Computed values

We ran r2SCAN meta-GGA on Mg at the Σ3 (111)[1-10] symmetric tilt grain boundary in fcc Rh (substituting for Rh on the boundary plane, one solute atom per 0.75 nm²) (remark: this method missed its lab check) and found that its E_seg relative to a substitutional site in bulk Rh (negative if bound) is -0.10 eV.